Simulation summary

[LAK on r²SCAN geometries] amorphous oxide with a metal composition of In:Ga:Zn = 3:1:2, O atom (bonded to 2 In and 2 Zn at 1.91 to 2.29 Å), undefected host, quenched structure no. 4 (remark: such values missed their lab check; a learned potential made the glass; the sign means little, as η is near 1): ¹⁷O quadrupolar coupling constant C_Q = 1.75 MHz
[r2SCAN meta-GGA] cubic Ir in Fm3̄m, #225, sheared along [112̄] on the (111) plane with hydrostatic pressure held at 8 GPa, remaining stresses relaxed, stress and strain referenced to the hydrostatically compressed crystal (remark: past the first instability in r2SCAN): lowest phonon frequency on a small supercell's q-grid at shear strain γ = 12.2% (zone-center acoustic modes omitted, negative for an unstable mode) = -1.28 THz
[r²SCAN+rVV10] Cu(100), with half a layer of Cl in fourfold hollows (c(2×2)), reaction Cl* + BuSH → SBu* + HCl (BuSH = butanethiol), 1.01 nm² periodic slab model (remark: not checked against measurements): energy of the adsorbed products relative to the separated reactants = 0.03 eV, reaction energy including product desorption, relative to the separated reactants = 0.33 eV, reaction energy from the separated reactants to the separated products, with the surface annealed = 0.20 eV, desorption energy E_des of the gas-phase product = 0.29 eV
[RPBE on rescaled rev-vdW-DF2 geometries] Ti substituting for one Si atom at a depth of 0.6 Å in Si-terminated C54 TiSi₂(111), a < b < c setting (remark: the same calculation in rev-vdW-DF2 missed its lab check on pure metals; the clean surface is partly reconstructed): substitutional energy of Ti at the Si site (μ_Ti and μ_Si from the pure solids) = 1.30 eV, segregation energy E_seg with respect to the same type of site at a depth of 4.4 Å (negative if this site is favoured) = 0.51 eV